Formula; System; Functional; Remark; Result
Al replacing Mo at the coincidence heterointerface of the tetragonal polymorph of MoSi2, (110) face, and the Ta-terminated (0001) face of WC-prototype TaN; area per solute 0.71 nm², supercell with 4:9 surface cells, rotation angle 0.1°, in-plane strains in TaN of 2.8% and 2.5%; DFT (r2SCAN); "this method missed its lab check; an idealized interface, with no sites tried inside the TaN; the host has moments that may be an artifact; the conductor would break within itself first"; "change in ideal work of separation per segregant atom, Rice-Wang thermodynamic model, segregant on the MoSi2 fracture surface (negative if embrittling) -1.08 eV; segregation-induced change in W_sep per unit area (solute staying on the MoSi2 fracture surface) -0.24 J/m²"
Ge at the Σ5 (001) twist grain boundary in fcc Rh; A = 0.72 nm² per solute; DFT (r2SCAN); only its sign was checked against measurements; "Rice-Wang strengthening energy per solute atom (positive = strengthening, negative = embrittling), solute left at its as-cleaved site -0.43 eV; areal change in separation energy caused by the solute, with no solute rearrangement to other sites on the fracture surface -0.10 J/m²"
substitutional Mo (for Al) at the NiAl(110)‖Ta(110) coincidence interface with bcc Ta; 1 solute per 0.70 nm², 2:3 surface unit cell match, twist angle 0°, Ta strain 0.1% and 0.1%; DFT-PBEsol; "the same calculation in r2SCAN missed its lab check; an idealized interface, with no sites tried inside the Ta; the conductor would break within itself first"; change in ideal work of separation per segregant atom, Rice-Wang thermodynamic model, segregant on the NiAl fracture surface (negative if embrittling) 0.37 eV
Co substituting for Ru at the Σ5 (210)[001] symmetric tilt grain boundary in CsCl-type RuAl; one solute atom per 1.19 nm²; DFT-PBEsol; not checked against measurements; Rice-Wang change in work of separation per solute atom, solute at its most stable site on either fracture surface (negative if embrittling) -0.15 eV
Ti substituting for Al at the coincidence interface of NiAl(110) with Si-terminated 3C-SiC(111); one solute atom per 1.16 nm², matched at 10:14 surface cells, rotated by 10.9°, SiC strained by 1.4% and -0.6%; DFT (r2SCAN); "this method missed its lab check; an idealized interface, with no sites tried inside the SiC; includes a transfer of charge that parted faces wouldn't have"; "change in ideal work of separation per segregant atom, Rice-Wang thermodynamic model, segregant on the SiC fracture surface (negative if embrittling) 2.37 eV; segregation-induced change in W_sep per unit area (solute staying on the SiC fracture surface) 0.33 J/m²"
substitution of Si by Sb at the coincidence interface formed by the Si-terminated (111) surface of CoSi2 and the Ta-terminated (0001) surface of WC-type TaN; area per solute 0.86 nm², supercell with 7:12 surface cells, rotation angle 10.9°, in-plane strains in TaN of -2.2% and -2.2%; DFT (r2SCAN); "this method missed its lab check; an idealized interface, with no sites tried inside the TaN; the conductor would break within itself first"; "change in ideal work of separation per segregant atom, Rice-Wang thermodynamic model, segregant on the CoSi2 fracture surface (negative if embrittling) -2.19 eV; segregation-induced change in W_sep per unit area (solute staying on the CoSi2 fracture surface) -0.41 J/m²"
P impurity in the Σ27 (115)/[1-10] symmetrical tilt grain boundary of fcc Cu; A = 1.00 nm² per solute; DFT-PBEsol; only its sign in r2SCAN was checked against measurements; Rice-Wang change in work of separation per solute atom, solute at its most stable site on either fracture surface (negative if embrittling) -0.91 eV
Mg substituting for Ni at the (011) twin boundary in MnP-type NiSi; one solute atom per 0.66 nm²; DFT-PBEsol; not checked against measurements; Rice-Wang change in work of separation per solute atom, solute at its most stable site on either fracture surface (negative if embrittling) -1.63 eV
substitution of Si by B at the coincidence interface formed by the Si-terminated (111) surface of NiSi2 and the Ta-terminated (0001) surface of WC-type TaN; area per solute 0.88 nm², supercell with 7:12 surface cells, rotation angle 10.9°, in-plane strains in TaN of -1% and -1%; DFT (r2SCAN); "this method missed its lab check; an idealized interface, with no sites tried inside the TaN; the host has moments that may be an artifact; the conductor would break within itself first"; "change in ideal work of separation per segregant atom, Rice-Wang thermodynamic model, segregant on the NiSi2 fracture surface (negative if embrittling) 0.72 eV; segregation-induced change in W_sep per unit area (solute staying on the NiSi2 fracture surface) 0.13 J/m²"
Ga-doped Σ5 (001) twist grain boundary in bcc Mo; A = 0.99 nm² per solute; DFT (r2SCAN); only its sign was checked against measurements; "Rice-Wang strengthening energy per solute atom (positive = strengthening, negative = embrittling), solute left at its as-cleaved site -0.98 eV; areal change in separation energy caused by the solute, with no solute rearrangement to other sites on the fracture surface -0.16 J/m²"
Ge at the Σ5 (001) twist grain boundary in fcc Ir; A = 0.74 nm² per solute; DFT-PBEsol; only its sign in r2SCAN was checked against measurements; Rice-Wang strengthening energy per solute atom (positive = strengthening, negative = embrittling), solute left at its as-cleaved site -0.95 eV
Nb substituting for Rh at the Σ3 (111)[1-10] symmetric tilt grain boundary in RhAl with the CsCl structure; A = 0.61 nm² per solute; RPBE; "not checked against measurements; the fracture surfaces are metastable"; Rice-Wang strengthening energy per solute atom (positive = strengthening, negative = embrittling), solute left at its as-cleaved site 0.68 eV